Simulation summary

* ordered Ga₀.₂₅Al₁.₇₅O₃ (space group R-3): r2SCAN (on a learned potential's structures, which DFT didn't relax again where its forces were small, with any size correction from that potential's own relaxations) E_m (O vacancy, 3D) 1.85 eV